Compound  System  Theory  Remark  C_Q (e²qQ/h) of ¹⁷O [MHz]
low-density amorphous InGaZnO$_{4}$ (5.53 g/cm³)  O atom (bonded to 1 Ga and 3 Zn at 1.96 to 2.11 Å), non-defective cell, melt-quench realization 3  HSE06 on r2SCAN geometries  such values missed their lab check; a learned potential made the glass  1.86